Computed values

Q: What does r2SCAN+rVV10 give for a free-standing (010) slab of polar orthorhombic (Pca21) Hf0.5Zr0.5O2 with 4 cation layers (polar axis: c, ordering: alternate Hf and Zr planes, adsorbate loading per face: 2 H2O per 27 Å²) (remark: not checked against measurements; sensitive to the arrangement of H)?
A: The magnitude of the difference between its faces' vacuum levels is 0.00 eV and the change in ionisation energy from the bare film (from the bulk band edge, mean of both faces) is -0.71 eV.

Q: What does r2SCAN on r2SCAN+rVV10 geometries give for a free-standing (101) film of 5 cation layers cut from tetragonal (P42/nmc) HfO2 (indexed on a 3.6 × 3.6 × 5.2 Å cell, with 1 H2O taken up on each face per 45 Å² cell) (remark: not checked against measurements; sensitive to the arrangement of H)?
A: The magnitude of the difference between its faces' vacuum levels is 0.02 eV.

Task: estimate the r2SCAN+rVV10 result for a free-standing (001) film of 6 cation layers cut from tetragonal (P42/nmc) ZrO2 (indexed on a 3.6 × 3.6 × 5.2 Å cell, with 2 × (O replaced by NH) on each face per 26 Å² cell) (remark: not checked against measurements; sensitive to the arrangement of H).
Answer: magnitude of the difference between its faces' vacuum levels 0.00 eV and change in ionisation energy from the bare film (from the bulk band edge, mean of both faces) -1.96 eV

Q: What does r2SCAN on r2SCAN+rVV10 geometries give for a freestanding (001)-oriented rutile TiO2 (P42/mnm) film 10 cation layers thick (2×2 lateral supercell (A = 84 Å²), top and bottom surfaces each carrying 2 NH3) (remark: not checked against measurements; sensitive to the arrangement of H)?
A: The magnitude of the difference between its faces' vacuum levels is 0.00 eV.